## Ca3 N3 Ru1 in Cmcm, no. 63
r2SCAN results
atomic volume: 15.6 Å^3/atom